DFT results

Task: estimate the LDA (VWN) result for MgAuB4 (P6/mmm).
Answer: near-Fermi-level density of states (DOS, window half-width ≈ 0.2 eV) 0.297 states/eV per atom

Q: What does DFT-r2SCAN give for Sc2CuGa2 (Amm2)?
A: The near-Fermi-level density of states (DOS, window half-width ≈ 0.2 eV) is 0.637 states/eV per atom.

Task: estimate the mBEEF result for Sn₃S₂Te₄ (No. 156) (+3% axial strain in the [11-20] direction).
Answer: near-Fermi-level density of states (DOS, window half-width ≈ 0.2 eV) 0.310 states/eV per atom

Task: estimate the DFT-r2SCAN result for Pd₅YMgAsP (No. 99).
Answer: near-Fermi-level density of states (DOS, window half-width ≈ 0.2 eV) 0.235 states/eV per atom

Task: estimate the OFR2 result for Pd₇W (No. 225).
Answer: near-Fermi-level density of states (DOS, window half-width ≈ 0.2 eV) 1.014 states/eV per atom

Task: estimate the DFT-PBEsol result for HfScAs (No. 129) (lattice fixed to that of ScHfSb).
Answer: near-Fermi-level density of states (DOS, window half-width ≈ 0.2 eV) 0.896 states/eV per atom, Hill-averaged shear modulus G_H 39.06 GPa, E_VRH 95.63 GPa, elastic stiffness coefficient c11 92.42 GPa, elastic stiffness coefficient c12 46.89 GPa and elastic stiffness coefficient c13 30.61 GPa

Task: estimate the DFT-r2SCAN result for YCoIr4 (Cmmm) (at 10 GPa).
Answer: near-Fermi-level density of states (DOS, window half-width ≈ 0.2 eV) 1.196 states/eV per atom

Q: What does DFT-PBEsol give for Fe₂AlSi (No. 225)?
A: The near-Fermi-level density of states (DOS, window half-width ≈ 0.2 eV) is 0.841 states/eV per atom and the mean Fermi speed is 3.218 10⁵ m/s.

Q: What does DFT-PBEsol give for InRu₂Ta (No. 225) (remark: doubtful: the average over energy may be far from the value at the Fermi level itself, and can even change the other way)?
A: The near-Fermi-level density of states (DOS, window half-width ≈ 0.2 eV) is 0.162 states/eV per atom.

Q: What does DFT-PBEsol give for CoFe₆Si (No. 123) (+0.5% isotropic strain within the (110) plane)?
A: The near-Fermi-level density of states (DOS, window half-width ≈ 0.2 eV) is 0.738 states/eV per atom, the spin polarization around the Fermi energy is -11.41 %, the maximum local spin moment is 2.387 μ_B, the elastic strain energy is 0.422 meV/atom and the average in-plane stress (tensile positive) is 1.131 GPa.

Q: What does DFT (LDA) give for ReSeTe (P63mc)?
A: The near-Fermi-level density of states (DOS, window half-width ≈ 0.2 eV) is 0.958 states/eV per atom.

Task: estimate the DFT-PBEsol result for Pt₃Fe₄Mn (No. 25) (lattice fixed to that of MnFe₄Ni₃) (remark: doubtful).
Answer: near-Fermi-level density of states (DOS, window half-width ≈ 0.2 eV) 1.214 states/eV per atom, spin polarization around the Fermi energy -3.28 % and maximum local spin moment 1.856 μ_B

Task: estimate the MS-B86bl result for Y3AuZn2Al3 (P-62m) (on the lattice of Y3NiZn2Al3).
Answer: near-Fermi-level density of states (DOS, window half-width ≈ 0.2 eV) 0.447 states/eV per atom

Q: What does HSEsol give for W5Rh (P4/mmm)?
A: The near-Fermi-level density of states (DOS, window half-width ≈ 0.2 eV) is 0.792 states/eV per atom, the Hill-averaged shear modulus G_H is 108.2 GPa, the E_VRH is 292.7 GPa, the elastic stiffness coefficient c11 is 446.8 GPa, the elastic stiffness coefficient c12 is 278.7 GPa and the elastic stiffness coefficient c13 is 275.3 GPa.

Task: estimate the DFT-r2SCAN result for Ru₂BaGeP (No. 107).
Answer: near-Fermi-level density of states (DOS, window half-width ≈ 0.2 eV) 0.428 states/eV per atom, Hill-averaged shear modulus G_H 47.84 GPa, E_VRH 119.2 GPa, elastic stiffness coefficient c11 175.2 GPa, elastic stiffness coefficient c12 76.96 GPa and elastic stiffness coefficient c13 53.14 GPa

Task: estimate the HSE03 result for FeRh₄La₂Sb₃ (No. 115) (lattice fixed to that of La₂Rh₄FeAs₃).
Answer: near-Fermi-level density of states (DOS, window half-width ≈ 0.2 eV) 0.401 states/eV per atom, spin polarization around the Fermi energy -33.14 % and maximum local spin moment 3.290 μ_B